Calculated properties

Formula & Case & Theory & Remark & Result \\
\hline
aqueous cleavage of the Ti-N bond of Ti(OOH)(OH)2-NHTi(OH)3 (a cluster model of titanium nitride in peroxide) by water & 3 further explicit waters, in pure water, hydrolysis & ωB97M-V/C-PCM//B3LYP-D4 & this method missed its lab check; the change with temperature is unreliable; the metal has fewer neighbors than in many solids, so may react far more easily than its film; the metal may hold too few waters; ωB97M-V's barriers on metals are below measured ones; forms with a further bridge, which can be much lower, were left out & lg(k/s⁻¹) per bond from Eyring theory in pure H2O at 80 °C 10.4; lg(k/s⁻¹) per bond from Eyring theory in pure H2O at 160 °C 9.9 \\
SiO$_{2}$(101) (α-cristobalite, NH$_{2}$ coverage 4.9 nm⁻²) & aniline adsorbed, 1.63 nm² cell & r2SCAN+rVV10 & the slab has a lower form; the surface is metastable, as it has a lower form & μ$_{cell}$(after adsorption) − μ$_{cell}$(before adsorption), positive for the positive end outward -0.39 e Å; ΔE$_{ZPE}$ of adsorption 0.04 eV; ΔS$_{ads}$ (harmonic, 250 °C, 1 bar) -169 J/(mol K) \\